First-principles data

Q: What does HSE06 give for Na$_{2}$Li$_{2}$CaP$_{2}$ in R$\bar{3}$m?
A: The calculated E$_{g}$ is 1.9 eV.

Task: estimate the LDA result for GaO in Imm2.
Answer: calculated E$_{g}$ 1.4 eV

Q: What does HSE06 give for Ga2Al3O8 in C2/m (+1% biaxial strain in the (010) plane)?
A: The calculated E$_{g}$ is 0.0 eV.

Task: estimate the PBEsol result for ErAlO3 in R-3c.
Answer: calculated E$_{g}$ 0.5 eV

Q: What does SCAN+rVV10 give for Br$_{3}$F in Cmc2$_{1}$ (P = 4 GPa)?
A: The calculated E$_{g}$ is 1.3 eV.

Q: What does PBEsol give for Sr$_{2}$GaPO$_{6}$ in Fm$\bar{3}$m?
A: The calculated E$_{g}$ is 1.1 eV.

Task: estimate the LDA (VWN) result for W$_{2}$RuCu in Cmmm (constrained to the W$_{2}$RuPt lattice).
Answer: calculated E$_{g}$ 0.0 eV

Q: What does HSE06 give for ZnIn$_{3}$AsTe$_{4}$ in P1 (constrained to the ZnIn$_{3}$AsSe$_{4}$ lattice)?
A: The calculated E$_{g}$ is 1.7 eV.

Task: estimate the HSE06 result for Ta$_{3}$AuZn$_{2}$ in P4/mmm (constrained to the Ta$_{3}$CuZn$_{2}$ lattice).
Answer: calculated E$_{g}$ 0.0 eV

Task: estimate the PBEsol+SOC result for LiRu2Si in Fm-3m.
Answer: calculated E$_{g}$ 0.0 eV

Task: estimate the WC result for BaMg$_{2}$As$_{2}$ in I4/mmm.
Answer: calculated E$_{g}$ 0.5 eV

Task: estimate the HSE06 result for CaMgPH in R-3m.
Answer: calculated E$_{g}$ 2.0 eV